Computed values

trigonal AuCuSn$_{2}$(10-10) surface (P-3m1, trigonal), 3.7 Å slab by DFT-LDA -> workfunction 4.46 eV
orthorhombic Mn$_{3}$Al$_{2}$B$_{2}$(100) surface (Cmmm, orthorhombic), 4.3 Å slab by mTASK (remark: doubtful) -> workfunction 3.85 eV
Mg2YNi, (001) film, about 12 Å thick (on the ordered crystal's own axes), with Cd for the outermost Mg by DFT (PBEsol) -> workfunction 3.86 eV
tetragonal HfTiGe(001) surface (I4/mmm, tetragonal), 14.7 Å slab by r²SCAN+SOC -> workfunction 3.31 eV
orthorhombic IrRh$_{2}$In$_{3}$(010) surface (Cmmm, orthorhombic), 19.7 Å slab by HSE06 hybrid DFT -> workfunction 4.67 eV
monoclinic Ti$_{4}$TaRu(110) surface (C2/m, monoclinic), 11.6 Å slab by DFT-LDA -> workfunction 3.70 eV
tetragonal MgZr$_{2}$In(100) surface (I4/mmm, tetragonal), 8.7 Å slab by DFT (PBEsol) -> workfunction 3.85 eV
L12 Pt3Ag (Pm-3m), (311) surface, 7.1 Å film by HSE06 hybrid DFT -> workfunction 5.24 eV